Q: What does DD-PBE0 on HSE06 geometries give for a substitutional lutetium impurity at the hafnium site next to a substitutional zirconium impurity at the hafnium site in monoclinic HfO2 (space group P21/c, #14) (charge 0, spin 1/2, about C1 symmetry, nucleus: Hf with 7 O at 2.04 to 2.21 Å, 2.21 Å from the atom with the most spin) (remark: the isotropic part lacks core polarization)?
A: The A_iso(¹⁷⁷Hf) is -14.2 MHz and the axial part (A∥ − A_iso)/2 of the ¹⁷⁷Hf hyperfine tensor is -0.66 MHz.